First-principles data

HSE06 run on monoclinic S3 Sn2 Tl2(201̄) slab (space group C2/c), top layer TlSnS, then S, from the bulk band edges finished: electron affinity = 3.55 eV
r2SCAN run on forsterite (Mg₂SiO₄), (110) facet, top layer 2 O, then SiO, from the bulk band edges finished: electron affinity = 2.71 eV